DFT results

PET-OMat-S (machine-learned potential) run on AgRh3Ba8 (No. 166), neutral Ba vacancy defect (next to 3 Rh), 24-atom supercell, referenced to the pure elements finished: E_f = 2.40 eV
r²SCAN+D3(BJ)+SOC run on (11-20)-oriented RuNbGe surface (No. 187), film thickness 4.2 Å finished: workfunction = 4.54 eV